Simulation summary

Q: What does r²SCAN give for an O atom (bonded to 1 Ga and 3 Zn at 1.86 to 2.08 Å) in InGaZnO$_{4}$ (amorphous, low density, 5.53 g/cm³) (melt-quench model no. 1, without defects) (remark: such values missed their lab check; a learned potential made the glass)?
A: The ¹⁷O quadrupole coupling constant (C_Q) is -2.42 MHz and the η$_{Q}$ is 0.16.